With DFT-PBEsol, we obtain for CdZn₃Si₂O₈ (R3̄m, #166) a bulk elastic modulus of 192 GPa.